DFT results

TlCrVCl6 (space group P-31c) by r2SCAN+U+rVV10 -> electron DOS mass mde 6.4 m₀, electron effective density of states (Nc) at room temperature 4e+20 per cm³, energy offset of the next same-spin conduction band 0.00 eV, energy distance to the bottom of the conduction band of opposite spin 1.34 eV, hole effective mass 6.9 m₀, m*_DOS,h 5.5 m₀
Bi3NbO7 (space group P-1, triclinic) by DFT-r2SCAN -> compression modulus 84 GPa
V4FeGaC2 (space group P-6m2, hexagonal) by DFT-r2SCAN -> imaginary part of the interband dielectric function at 3 eV 17, imaginary part of the interband dielectric function at 5 eV 12
Rh5Ga2Si (space group Pbam, orthorhombic) by DFT-r2SCAN -> wavelength of the reflectance dip 670 nm, dip reflectance 59 %
V12WSi3 (space group Pmmm) by DFT-r2SCAN -> main component Vzz of the EFG tensor at W 8.64 ×10²¹ V/m², EFG asymmetry (W) 0.79
Sr2Zn3AlGe4 (space group P-4m2) by DFT-r2SCAN -> imaginary part of the interband dielectric function at 3 eV 23, imaginary part of the interband dielectric function at 5 eV 7.2
ZrRu4Al3 (space group P4/mmm, tetragonal) by DFT-r2SCAN -> compression modulus 210 GPa
AgIn2Te3 (space group Imm2, orthorhombic) by r2SCAN+rVV10 -> calculated band gap 0.00 eV
Sr4HfZr3O12 (space group P-1, triclinic) by DFT-r2SCAN -> energy above the hull (EAH) 0.0 meV per atom, cohesion energy 6.84 eV per atom, density 5.97 g/cm^3, heat of formation with spin-orbit effects included -3.607 eV per atom
Ni5(PO4)2(P2O7)2 (space group P21/c, monoclinic) by r2SCAN+U -> elastic constant C11 145 GPa, elastic constant C12 42.9 GPa, elastic constant C13 40.0 GPa, elastic constant C22 93.9 GPa, elastic constant C23 31.7 GPa, elastic constant C33 120 GPa
Sm2UO6 (space group Immm, orthorhombic) by DFT-r2SCAN -> VB1–VB2 splitting 0.34 eV
CsAg(NO3)2 (space group C2/m, monoclinic) by r2SCAN shifted to the HSE06 gap -> refractive index along the b axis at 589 nm 1.63, refractive index along c* at a wavelength of 589 nm 1.65, refractive index along the a axis at 589 nm 1.78
Cr2TiO8 (space group C2/c, monoclinic) by r2SCAN + spin-orbit coupling -> valence-band spin splitting 0.00 meV, spin-splitting parameter α of the valence band 0.00 eV Å, conduction-band spin splitting Δc 0.00 meV, spin-splitting coefficient αCB 0.00 eV Å
TiRhIrCu (space group Pmmm, orthorhombic) by DFT-r2SCAN -> calculated band gap 0.00 eV
YbSbI6 (space group C2) by r2SCAN+rVV10 -> magnetic moment 0.00 μB/atom
Mg2Pd4CuSb (space group R-3m, rhombohedral) by DFT-r2SCAN -> reflectance (λ = 450 nm) 41 %, reflectance (λ = 550 nm) 54 %, reflectance (λ = 633 nm) 58 %, reflectance (λ = 650 nm) 59 %
TlMnPuBr6 (space group P-31c, trigonal) by r2SCAN+U+rVV10 shifted to the HSE06 gap -> refractive index n (λ → ∞) 1.83, ε∞ 3.36, optical constant n at 589 nm 1.87, optical birefringence (λ → ∞) 0.028, optical anisotropy Δn (589 nm) 0.032, Abbe number 34
Sr2Pd4GeAs3 (space group P-4m2, tetragonal) by DFT-r2SCAN -> real part of the dielectric function at 633 nm -8.4, imaginary permittivity ε″ at 633 nm 8.7
Nb4Co4Si7 (space group I4/mmm, tetragonal) by DFT-r2SCAN -> elastic constant C11 427 GPa, elastic constant C12 147 GPa, elastic constant C13 117 GPa, elastic constant C33 432 GPa, elastic constant C44 127 GPa, elastic constant C66 143 GPa
La4GeSbTe2 (space group P2/m, monoclinic) by r2SCAN+rVV10 -> bulk resistivity times mean free path along the axis where the product is largest 35.2 ×10⁻¹⁶ Ω m²
TaNiRuRh (space group Pmmm) by DFT-r2SCAN -> reflectance (λ = 450 nm) 63 %, reflectance (λ = 550 nm) 63 %, reflectance (λ = 633 nm) 61 %, reflectance (λ = 650 nm) 60 %
Y2CoNiSi4 (space group Amm2, orthorhombic) by DFT-r2SCAN -> reflectance (λ = 450 nm) 43 %, reflectance (λ = 550 nm) 47 %, reflectance (λ = 633 nm) 45 %, reflectance (λ = 650 nm) 44 %
perovskite KMgF3 (space group Pm-3m, cubic) by DFT-r2SCAN -> K 3p orbital occupancy per atom 6.0, potassium 3p band centre (filled states only, valence band top at zero) -9.25 eV, F 2p orbital occupancy per atom 5.8, fluorine 2p band centre (filled states only, valence band top at zero) -1.20 eV
TiNi2Si2 (space group I4/mmm, tetragonal) by DFT-r2SCAN -> magnetic moment 0.07 μB/atom